Q: What does GFN1-xTB (tight binding) give for BN (Fm-3m)?
A: The K<sub>0</sub> is 376 GPa.
In experiments on BN (cubic, F-43m), the bulk modulus is 401 GPa (polycrystal, 298 K).

Q: What does DFT-PBE give for the titanium germanide TiGe (F-43m, No. 216) (lattice fixed to that of SnGe)?
A: The K<sub>0</sub> is 27 GPa.

Task: estimate the PET-OMat-S (machine-learned potential) result for CoCu4 (P-1).
Answer: K<sub>0</sub> 150 GPa

Task: estimate the DFT-PBE result for the Mg-Hf-Ag-Tl compound MgHfAgTl (F-43m, No. 216).
Answer: K<sub>0</sub> 79 GPa